First-principles data

Compound  Symmetry  Functional  Cell volume per atom [Å³/atom]
Si<sub>4</sub>N<sub>5</sub>  C2/m  r²SCAN  11.5
Sn<sub>6</sub>MoV<sub>8</sub>CsSb<sub>5</sub>  Cmmm  r2SCAN+rVV10  22.9